DFT results

HSE06 predicts that the point defect Cr_Cu in RaCuB2O5 (C2, #5) (1 in every 6 substituted) has a theoretical highest occupied to lowest unoccupied eigenvalue gap of 2.480 eV, a net spin magnetization integrated over the cell of 9 Bohr magnetons and a maximum local spin moment of 3.198 Bohr magnetons.
HSE06 predicts that the point defect I_S (site 2 of 2) in 4H-ZnS (1 in every 16 substituted) has a theoretical highest occupied to lowest unoccupied eigenvalue gap of 0.000 eV.
HSE06 predicts that the point defect Ga_Sn (next to 3 S and 3 Se) in Pb3Sn3S4Se2 (P-1, #2) (1 in every 9 substituted) has a theoretical highest occupied to lowest unoccupied eigenvalue gap of 0.000 eV.
HSEsol gives a neutral As vacancy (site 3 of 5) in Ga2Al6As5Sb3 (Cm) (32-atom cell) a theoretical highest occupied to lowest unoccupied eigenvalue gap of 0.000 eV.
PBEsol predicts that Li substituting for Mg in CsKMgPb (P21/m) (1 in 8) (remark: doubtful: the moment doesn't fit the electron count, so bands are partly filled on this k-mesh) has a theoretical highest occupied to lowest unoccupied eigenvalue gap of 0.000 eV.
HSE06 gives CdSnSe2 (P-1, #2) a theoretical highest occupied to lowest unoccupied eigenvalue gap of 0.065 eV.
LDA predicts that the point defect Zn_i^{×} in CsCdZn3As3 (Pmm2, #25) (calculated in a cell of 32 atoms) has a theoretical highest occupied to lowest unoccupied eigenvalue gap of 0.000 eV.
LDA predicts that In substituting for Cd (next to 4 S) in Cd2ZnS2Te (P3m1) (1 in 8) has a theoretical highest occupied to lowest unoccupied eigenvalue gap of 0.000 eV.
r2SCAN+rVV10 predicts that the point defect Bi_Cr in 2H-CrS2 (1 in every 8 substituted) (remark: doubtful: the moment doesn't fit the electron count, so bands are partly filled on this k-mesh) has a theoretical highest occupied to lowest unoccupied eigenvalue gap of 0.000 eV.
r2SCAN+rVV10 gives the point defect Bi_Pb (site 1 of 3) in Pb3Sn3Se2Te4 (Cm, #8) (1 in every 9 substituted) a theoretical highest occupied to lowest unoccupied eigenvalue gap of 0.000 eV.
HSE12 gives the point defect Hg_Li in Li2CrO2F (P-3m1, #164) (1 in every 8 substituted) (remark: not the ground state) a theoretical highest occupied to lowest unoccupied eigenvalue gap of 1.515 eV, a net spin magnetization integrated over the cell of 13 Bohr magnetons and a maximum local spin moment of 2.644 Bohr magnetons.
LDA gives the point defect I_S in ordered InSe0.5S0.5 (P2/m, #10) (1 in every 8 substituted) a theoretical highest occupied to lowest unoccupied eigenvalue gap of 0.000 eV.
rVV10 gives the point defect Br_Te (site 1 of 2) in Sb4Te2Se (C2/m, #12) (1 in every 12 substituted) a theoretical highest occupied to lowest unoccupied eigenvalue gap of 0.000 eV.
mTASK predicts that HgTe (F-43m, #216) has a theoretical highest occupied to lowest unoccupied eigenvalue gap of 0.000 eV.
LDA gives the point defect Ge_Mg in LiNbO3-type MgTiO3 (R3c, #161) (1 in every 8 substituted) a theoretical highest occupied to lowest unoccupied eigenvalue gap of 1.579 eV.
PBEsol gives the point defect V_Ga^{×} (site 1 of 3) in Ga3AlN3P (Pm, #6) (calculated in a cell of 32 atoms) (remark: doubtful: the moment doesn't fit the electron count, so bands are partly filled on this k-mesh) a theoretical highest occupied to lowest unoccupied eigenvalue gap of 0.000 eV.
HSE06 gives the point defect Si_i^{×} in SnSi2As4 (P-42m, #111) (calculated in a cell of 28 atoms) a theoretical highest occupied to lowest unoccupied eigenvalue gap of 0.000 eV.
PBEsol predicts that the point defect Sn_Sb (site 3 of 3) in Ga2AlAsSb2 (P2, #3) (1 in every 8 substituted) has a theoretical highest occupied to lowest unoccupied eigenvalue gap of 0.000 eV.
vdW-DF2 gives the point defect As_Sb^{×} (next to 4 In) in In5Al2As4Sb3 (Cm, #8) (calculated in a cell of 28 atoms) a theoretical highest occupied to lowest unoccupied eigenvalue gap of 0.000 eV.
PBEsol gives Te substituting for Mg in bridgmanite (MgSiO3) (Pnma) (1 in 8) a theoretical highest occupied to lowest unoccupied eigenvalue gap of 1.569 eV.
LDA gives Cd2HgSe2Te (Cm, #8) a theoretical highest occupied to lowest unoccupied eigenvalue gap of 0.074 eV.
PBEsol gives Bi substituting for Te in KNaCu2Te2 (P-3m1) (1 in 8) a theoretical highest occupied to lowest unoccupied eigenvalue gap of 0.000 eV.
HSE06 predicts that the point defect Bi_As in BaHfAs2O8 (P-3, #147) (1 in every 6 substituted) has a theoretical highest occupied to lowest unoccupied eigenvalue gap of 3.573 eV.
r2SCAN+SOC gives InCu3Ga4O8 (Pmm2, #25) a theoretical highest occupied to lowest unoccupied eigenvalue gap of 0.000 eV.
PBEsol predicts that the point defect Al_Pb in plattnerite (PbO2) (1 in every 8 substituted) has a theoretical highest occupied to lowest unoccupied eigenvalue gap of 0.000 eV.
PBEsol gives Pd substituting for Cu in BeCu2SiTe4 (I-42m) (1 in 8) a theoretical highest occupied to lowest unoccupied eigenvalue gap of 0.000 eV.
LDA gives Si3CGe2 (C2221, #20) a theoretical highest occupied to lowest unoccupied eigenvalue gap of 0.193 eV.
mTASK predicts that the point defect P_S (site 3 of 5) in Mg3Cd3S5Te (Cm, #8) (1 in every 15 substituted) has a theoretical highest occupied to lowest unoccupied eigenvalue gap of 0.000 eV.
r2SCAN gives Mo substituting for Ta (site 2 of 2) in TaNbP2 (C2) (1 in 9) a theoretical highest occupied to lowest unoccupied eigenvalue gap of 0.000 eV.
HSE06 predicts that the point defect Sn_Ga (8-fold site) in Ti4VGa3 (I4/mmm, #139) (1 in every 12 substituted) has a theoretical highest occupied to lowest unoccupied eigenvalue gap of 0.000 eV.
HSE06 gives the point defect Sb_Mg^{×} in KMg4Sb3 (P4/mmm, #123) (calculated in a cell of 32 atoms) a theoretical highest occupied to lowest unoccupied eigenvalue gap of 0.000 eV.
HSE06 predicts that the point defect Se_N in 3R beta-CuCNS (1 in every 13 substituted) (remark: doubtful: differences from other cells or methods may come from unequal k-meshes, smearings or other settings) has a theoretical highest occupied to lowest unoccupied eigenvalue gap of 1.104 eV.